Calculated properties

compound, case, theory, remark, result
amorphous SiO2 with 4.1 OH per nm², "reaction O-H* + Mo(PhEt)2 → O-Mo(PhEt)(PhEt·H)* (Mo(PhEt)2 = bis(ethylbenzene)molybdenum) at a full inhibitor layer of bis(dimethylamino)dimethylsilane (bound by SiMe2(NMe2)2 + H* → SiC4H12N* + C2H7N; 2.1 per nm²), less one molecule per cell,, 1.45 nm² cell", r²SCAN+rVV10, a spectator ligand has slipped on or left its metal; an unconfirmed saddle; one patch of a glass that a learned potential made; the reference layer relaxed to a lower form; the slab has a lower form, Bader net atomic charge of the reacting O at the saddle point -1.45 e; Bader net atomic charge of the reacting H at the saddle point 0.20 e; Bader net atomic charge of the reacting Mo at the saddle point 1.19 e; Bader net atomic charge of the reacting C at the saddle point -0.12 e
N on O's site in amorphous InGaZnO4, "at an O site originally bonded to Zn at 1.97 Å, Ga at 2.01 Å, In at 2.11 Å, In at 2.54 Å", DD-PBE0, "a learned potential made the glass; not checked against measurements, and a related check on crystals missed; a single hole may be bound too weakly; one site in one model", charge-state transition level (1+/0) under the CBM 1.39 eV; charge-state transition level (0/1-) under the CBM 1.11 eV; charge-state transition level (1+/0) referenced to the VBM 2.04 eV; charge-state transition level (0/1-) referenced to the VBM 2.32 eV
amorphous HfO2 with 6.7 OH per nm², "reaction O-H* + MoCl5 → O-MoCl4* + HCl at a full inhibitor layer of aniline (bound by aniline + OH* → C6H6N* + H2O; 4.2 per nm²), 1.19 nm² cell, gas at 10 Pa", transition-state theory on rev-vdW-DF2//r²SCAN+rVV10, "not checked against measurements; one patch of a glass that a learned potential made; the adsorbed precursor is ionized, so this holds only at about one per cell; with estimated vibrations", base-10 logarithm of the unimolecular rate constant from the adsorbed state in s⁻¹ at 400 °C -10.2